Simulation summary

HSE06 with spin-orbit coupling gives chalcopyrite-ordered In0.5Ga0.5As a difference between the direct and fundamental band gaps (HSE06+SOC) of 0.00 eV and a HSE06 energy gap without minus with spin-orbit interaction of 0.12 eV. DFT (PBEsol) gives YZrCu2 [Amm2, #38] a calculated density of 6.83 g cm⁻³, an energy above the lowest-energy combination of other phases of 80 meV per atom and an electronic DOS g(EF) of 1.24 per eV per atom. DFT (r2SCAN) gives Au3Zn [I4/mmm] a theoretical Eg of 0.0 eV. DFT (r2SCAN) gives TlTiTaO5 [Pnma, #62] an average volume per atom of 15 Å³ per atom.